Computed values

Calculations on C4GeSi3 in Cm, No. 8 ((001)-plane biaxial strain: +2%, cell clamped out of plane) with PBE yield a mean nearest-neighbour distance of 1.821 angstrom, a minimum distance from C to its nearest neighbors of 1.526 angstrom and a d_max from C to its first coordination shell of 1.962 angstrom.
Calculations on M'-yttrium tantalate ((001)-plane biaxial strain: -2.25%, cell clamped out of plane) with PBEsol yield a mean nearest-neighbour distance of 1.963 angstrom, a minimum distance from Ta to its nearest neighbors of 1.864 angstrom and a d_max from Ta to its first coordination shell of 2.202 angstrom.
With PBEsol, we obtain for Al3As2Ga3N4 in P3m1, No. 156 ((0001)-plane biaxial strain: +2.4%, cell clamped out of plane) a mean nearest-neighbour distance of 2.015 angstrom, a minimum distance from As to its nearest neighbors of 2.339 angstrom and a d_max from As to its first coordination shell of 2.512 angstrom.
With PBEsol, we obtain for Ga2Al2PSb3 in P-4m2 (on the lattice of Ga2Al2AsSb3) a mean nearest-neighbour distance of 2.592 angstrom and a ⟨d_NN⟩ (P site, 4-fold coordination) of 2.481 angstrom.
Calculations on Bi3Ga2In2Sb in Pm, No. 6 ((001)-plane biaxial strain: -3.6%, cell clamped out of plane) with PBEsol yield a mean nearest-neighbour distance of 2.928 angstrom, a minimum distance from Ga to its nearest neighbors of 2.870 angstrom and a d_max from Ga to its first coordination shell of 2.967 angstrom.
Calculations on Ni3Cu3Sn2 in P-6m2 (+1.5% shear strain between [11-20] and [1-100]) with PBEsol yield a mean nearest-neighbour distance of 2.558 angstrom, a minimum distance from Sn to its nearest neighbors of 2.638 angstrom and a d_max from Sn to its first coordination shell of 2.692 angstrom.
Calculations on CaPd2As2 in I4/mmm (on the lattice of LaPd2As2) with PBE yield a mean nearest-neighbour distance of 2.710 angstrom and a ⟨d_NN⟩ (Ca site, 16-fold coordination) of 3.370 angstrom.
Calculations on an atomically thin sheet of hafnium zirconium molybdenum selenide (HfZrMoSe6) with PBE yield a mean nearest-neighbour distance of 2.628 angstrom, a thickness d from the bottommost to the topmost atom of 3.226 angstrom, a unit cell dimension a of 6.333 angstrom and a ⟨d_NN⟩ (Mo site, 6-fold coordination) of 2.613 angstrom.